Calculated properties

Crystal & Space group & System & Method & Result \\
\hline
HfO$_{8}$Th$_{3}$ & Pm$\bar{3}$m & - & r²SCAN+rVV10 & crystallographic density D$_{x}$ 10.23 g cm⁻³; ΔE vs. competing phases 104 meV per atom; cohesive energy per atom 8.09 eV/atom \\
MgTi3N & Pm-3m & - & DFT-r2SCAN & B$_{0}$ 149 GPa \\
Cd$_{2}$SSe & I4$_{1}$/amd & - & r²SCAN+rVV10 & crystallographic density D$_{x}$ 6.54 g cm⁻³; ΔE vs. competing phases 57 meV per atom; cohesive energy per atom 2.81 eV/atom \\
MgGa2S4 & C2/c & - & DFT-HSE06 & calculated minimum direct energy gap 3.22 eV; calculated band-gap energy (incl. SOC) 3.21 eV \\
Nb$_{2}$O$_{9}$RhSr$_{2}$Tl & P$\bar{3}$m1 & - & DFT-HSE06 & calculated minimum direct energy gap 2.96 eV \\
Al$_{3}$Be$_{2}$Li$_{3}$S$_{10}$Zn$_{2}$ & P1 & - & DD-r²SCANH with spin-orbit coupling & calculated bandgap 5.6 eV \\
Ca$_{3}$Ga$_{2}$P$_{4}$ & Pnnm & - & DFT-r2SCAN & total magnetic moment per atom 0.0 μB/atom \\
MoRe2B & Cmcm & compare: mixture & RPBE & V$_{0}$ (RPBE) 12.86 A^3/atom; energy of formation E$_{f}$ at the RPBE level -0.258 eV/atom \\